Simulation summary

According to PET-OMAD-S (machine-learned potential), orthorhombic Pb3SnS2Se2 (space group Pmmm) has a bulk elastic modulus of 52 GPa.
According to PBEsol, orthorhombic AgLiS (space group Cmcm) has a bulk elastic modulus of 23 GPa.
At the PET-MAD-S 1.6 (machine-learned potential) level, monoclinic Hf3WSi2 (space group C2) shows a bulk elastic modulus of 155 GPa.
According to GFN1-xTB (tight binding), hcp copper (space group P6_3/mmc) has a bulk elastic modulus of 73 GPa. As measured, Cu (phase not stated) has a bulk modulus of 141 GPa (80 K, isothermal).
According to PET-MAD-S 1.6 (machine-learned potential), hexagonal SrHg2 (space group P6/mmm) has a bulk elastic modulus of 32 GPa.
At the PET-OMat-S (machine-learned potential) level, trigonal Zn2PCl (space group P3m1) shows a bulk elastic modulus of 23 GPa.
At the r2SCAN+rVV10 level, cubic BaTiO3 (BTO) (space group Pm-3m) (in the SrTiO3 lattice) shows a bulk elastic modulus of 246 GPa. Measurements on unstrained BaTiO3 (cubic perovskite, Pm-3m) find a bulk modulus of 200 GPa.
According to PBE, γ′-Fe4C has a bulk elastic modulus of 221 GPa.